DFT results

formula; symmetry; functional; volume per atom [A^3/atom]
AlP; No. 166; GGA-PBEsol; 15.0